{"compound": "trigonal CSi3(11-20) surface", "space_group": "P3m1", "system": "slab thickness = 5.1 Å", "method": "LDA", "DOS near EF (about ±0.2 eV) [states/eV per atom]": 0.508}
{"compound": "trigonal MgAlInTiN4", "space_group": "P3m1", "system": "neutral Mg-site vacancy (V_Mg), 32-atom simulation cell", "method": "SCAN", "remark": "doubtful: the moment doesn't fit the electron count, so bands are partly filled on this k-mesh", "computed largest gap near EF [eV]": 0.302, "computed HOMO-LUMO gap [eV]": 0.000}
{"compound": "trigonal Ba2SrSn3O9", "space_group": "P-3m1", "system": "N dopant on an O site (N_O) (4-fold site), site fraction 1/18", "method": "LDA", "computed HOMO-LUMO gap [eV]": 0.000}
{"compound": "pyrargyrite (Ag3SbS3)", "space_group": "R3c", "system": "Sn substituting for Sb, 1 in 6", "method": "r²SCAN", "remark": "doubtful", "total spin magnetic moment of the cell [μ_B]": 0.451, "largest local spin magnetic moment μ_spin [μ_B]": 0.049}
{"compound": "ScAg", "system": "thin film exposing the (110) face, around 10 Å in thickness", "method": "GGA-PBEsol", "DOS near EF (about ±0.2 eV) [states/eV per atom]": 1.088}
{"compound": "trigonal YSc2In3N6", "space_group": "P3m1", "method": "GGA-PBEsol", "cell length a [Å]": 3.295, "c-axis lattice parameter [Å]": 15.80}
{"compound": "trigonal ordered Ta0.5Nb0.5S1.5Se0.5", "space_group": "P3m1", "system": "Al dopant on a Nb site (Al_Nb), site fraction 1/4", "method": "LDA", "remark": "doubtful: it includes the strain energy of another functional's geometry", "energy of substitution [eV]": 2.60}
{"compound": "orthorhombic ordered Zr0.5Ti0.5Ge(010) surface", "space_group": "Amm2", "system": "slab thickness = 7.7 Å", "method": "GGA-PBE", "surface formation energy [J/m2]": 1.50}
{"compound": "In2SeS", "space_group": "R3m", "system": "sheet, 2 layers", "method": "HSE06@PBE", "computed bandgap [eV]": 1.80}
{"compound": "monoclinic Sb2OTe2", "space_group": "C2/m", "system": "2D form, 2 ML", "method": "PBE+D3(BJ)", "EA [eV]": 4.11}
{"compound": "TaNbO5", "space_group": "Pmc21", "system": "neutral Nb-on-Ta antisite, 28-atom cell", "method": "LDA", "computed largest gap near EF [eV]": 2.547, "computed HOMO-LUMO gap [eV]": 2.547}
{"compound": "monoclinic HfNbAl6(010) surface", "space_group": "C2/m", "system": "slab thickness = 5.8 Å", "method": "r²SCAN", "remark": "doubtful: it includes the strain energy of another functional's geometry", "surface formation energy [J/m2]": 2.05}